Calculated properties

Crystal, Space group, Case, Method, Remark, Result
monoclinic hafnium oxide, -, "substitutional Bi impurity at the Hf site (Bi_Hf), charge 0, spin 1/2, about C1 symmetry, nucleus: O with 3 Hf at 2.15 to 2.23 Å and 1 Bi at 2.29 Å, 2.29 Å from the atom with the most spin", hybrid DFT (HSE06), this charge is never the stable one, isotropic ¹⁷O hyperfine coupling a -26.0 MHz; axial ¹⁷O hyperfine coupling b (A∥ = a + 2b) -15.0 MHz; quadrupole coupling eQVzz/h of ¹⁷O -1.76 MHz; field-gradient asymmetry η 0.37; net spin on the atom (in its Voronoi cell) 0.091 electrons; net s spin on the atom (in its PAW sphere) 0.004 electrons
A-type lanthanum oxide, -, "F–Zr complex (F_O–Zr_La), charge -1, spin 1/2, on the O site with 6 La at a mean 2.73 Å, about C1 symmetry, nucleus: La with 7 O at 2.31 to 2.78 Å, 6.68 Å from the atom with the most spin", hybrid DFT (HSE06), the cell is far too small for this state, net spin on the atom (in its Voronoi cell) 0.004 electrons; net d spin on the atom (in its PAW sphere) 0.002 electrons; net f spin on the atom (in its PAW sphere) 0.002 electrons
the reaction Si3H8* → SiH3SiHSiH3* + H* on Co/Si-terminated CoSi(100) precovered with 13.7 Si per nm², -, 1.17 nm² cell, r²SCAN+rVV10//rev-vdW-DF2, the same calculation in rev-vdW-DF2 missed its lab check on clean surfaces' barriers; the slab's lower magnetic state isn't used; it binds differently on the clean surface; the clean surface's value is doubtful, "energy of the transition state less that on the clean surface, both relative to the gas 3.59 eV"
one S atom on free-standing graphene with a trivacancy, -, activated complex for permeation, r²SCAN+rVV10, "bonds of the sheet break open; the top is a crossing of two spin states, not a saddle", distance from the sheet's mid-plane 0.32 Å; Bader charge of S 0.41 e; magnetic moment in the PAW sphere of S 0.13 μB; shortest distance from the guest S to the sheet's C 1.72 Å; largest displacement of an atom of the sheet 0.46 Å; deformation energy of the sheet 1.32 eV
cassiterite (tin dioxide), -, "Ga–H complex (Ga_Sn–H_i), charge +1, spin 1/2, about C1 symmetry, nucleus: Sn with 6 O at 2.02 to 2.18 Å, 2.18 Å from the atom with the most spin", hybrid DFT (HSE06), the isotropic part lacks core polarization, isotropic ¹¹⁹Sn hyperfine coupling a 109 MHz; axial ¹¹⁹Sn hyperfine coupling b (A∥ = a + 2b) 6.03 MHz
InGaZnO4 with an amorphous structure, -, "one Kr atom, at the limiting aperture of a single model cell, centered 1.64 Å from the closest atom of the undeformed glass, with a nearest contact of 2.60 Å from diffusant Kr to network Zn", r²SCAN+rVV10, "a learned potential made the glass; bonds of the glass change; the gas only turns or shifts at the saddle; one of the path's saddles is unconfirmed, so the barrier may be too low; a lower path may be missing", length of the hop over the barrier 0.7 Å; largest net move of an atom of the glass in the hop over the barrier 1.8 Å; barrier of that single hop from its shallower side (at coarser settings) 0.51 eV; barrier of that single hop from its deeper side (at coarser settings) 1.31 eV
HZO (HfZrO4), "Pc, no. 7", "Sc–W complex (Sc_Hf–W_Hf), polar orthorhombic phase, Hf and Zr in alternate (001) planes, charge +1, atom: Sc with 7 O at 2.05 to 2.38 Å, part of the defect", DFT (r2SCAN), -, Bader charge of Sc (ground state) 2.12 e
gaseous In(CH2Ph)Cl2, -, name: (benzyl)dichloroindium, binary-encounter-Bethe (BEB) theory on G0W0 levels//ωB97X-D3(BJ), not checked against measurements, "electron-impact ionization rate coefficient (Maxwellian electrons, kT = 2 eV) 7.8e-16 m³/s; electron-impact ionization rate coefficient (Maxwellian electrons, kT = 3 eV) 6.2e-15 m³/s; electron-impact ionization rate coefficient (Maxwellian electrons, kT = 5 eV) 3.9e-14 m³/s; electron-impact ionization rate coefficient (Maxwellian electrons, kT = 10 eV) 2e-13 m³/s"
fcc Ir Σ5 (001) twist grain boundary containing W, -, 1 solute atom per 0.74 nm², RPBE, only its sign in r2SCAN was checked against measurements, Rice-Wang change in the work of separation per solute atom (negative if embrittling) (solute at its most stable site on either fracture surface) -0.14 eV
a-Al2O3/a-In3GaZn2O8 stack, -, added S atom (bonded to 4 Al at 2.33 to 2.45 Å; 0.4 Å into the amorphous Al2O3 from the interface) at an O vacancy with added S (charge 0; 0.4 Å into the amorphous Al2O3 from the interface) in a stack, PBEsol ΔSCF on HSE06 geometries, atoms' shifts narrowly missed their lab check; one small model of the interface; includes a wider rearrangement of the stack, "core-level S 2p3/2 binding energy (on a scale that puts the mean O 1s line of the amorphous Al2O3 at 531 eV, calibrated to one measured line of each element) 160.74 eV"
GaN(10-10) slab whose top Ga atoms each carry one NH2 and whose top N atoms each carry one H, -, "reaction N-H* + AlMe3 → N-AlMe2* + CH4 (first ligand exchange), 0.99 nm² supercell", r²SCAN+rVV10, -, "change in the cell's outward dipole (after the step, with any gaseous product gone, from the surface before the step) -0.42 e Å"
TaN, P-62m, "Mn migration by the vacancy mechanism, on Ta's site, paired with a vacancy of Ta", optB86b-vdW on r²SCAN geometries, the same calculation in r2SCAN missed its lab check; may not be converged with the cell's size, activation energy of diffusion at a fixed vacancy concentration 4.46 eV
(110) surface of NiF2, -, "reaction NiI* + F* + HI(g) → NiI2* + HF(g) at a top Ni atom (originally bonded to 5 F), 1.20 nm² surface cell", rev-vdW-DF2//r²SCAN+rVV10, not checked against measurements; its electronic state is in doubt, reaction energy of the ligand's uptake 0.35 eV
α-cristobalite SiO2(101) with a single-silanol density of 4.9 nm⁻², -, "band of the O-H stretch of OH bonded to Si (one mode per cell) at the reacting site after the step O-H* + HfCp2Cl2 → O-Hf(C5H5)2Cl* + HCl, cell area 1.6 nm²", DFT (PBEsol), not checked against measurements; the product may have lower forms, "infrared intensity (per cell, field normal to the surface) 6.3 km/mol"
α-TeO2, P41212, interstitial K, DFT (r2SCAN), this charge state isn't settled, "distance from the K atom to its nearest neighbour, O (charge +1) 2.39 Å; distance from the K atom to its nearest neighbour, O (charge 0) 2.41 Å"
OH on S's site in free-standing monolayer GeS (puckered), -, -, hybrid DFT (HSE06), -, highest stable charge 1 e; lowest stable charge -1 e